Compound	Symmetry	System	Functional	Result
Ga3AlP2As2	Fmm2	-	r²SCAN	cell length a 7.865 Å; b lattice parameter 7.867 Å; unit-cell parameter c 11.13 Å
triclinic Bi4Ta2O11	#2	Se at the O position (site 4 of 11), 1/22 substitution	HSE	cell length a 6.831 Å; b lattice parameter 7.707 Å; unit-cell parameter c 9.951 Å; mean shortest interatomic distance from the doping site 2.599 Å; change in average atomic volume 2.969 %
NbRh	Pmma	-	r²SCAN	cell length a 13.68 Å; b lattice parameter 2.840 Å; unit-cell parameter c 4.833 Å
tetragonal Ag6SnSb	#123	-	r²SCAN	cell length a 4.263 Å; unit-cell parameter c 8.394 Å; D_calc 9.665 g/cm^3; average nearest-neighbour interatomic distance 2.981 Å; average nearest-neighbor distance around Sb (CN = 12) 3.011 Å
monoclinic MgGa4O7	#15	-	r²SCAN	cell length a 12.58 Å; b lattice parameter 8.856 Å; unit-cell parameter c 5.471 Å
triclinic ordered Sc2S0.5Te2.5	#2	Se at the Te position (site 1 of 3), 1/15 substitution	r²SCAN	cell length a 3.998 Å; b lattice parameter 8.113 Å; unit-cell parameter c 9.020 Å; average distance from the dopant site to its 4 nearest neighbors 2.736 Å; change in average atomic volume -1.371 %
ordered SnS1.2Se0.8	-	two-dimensional structure	r²SCAN	cell length a 3.742 Å; b lattice parameter 32.32 Å; thickness between the outermost atoms 3.221 Å
tetragonal MgLaSb2	#129	-	r²SCAN	cell length a 4.497 Å; unit-cell parameter c 11.24 Å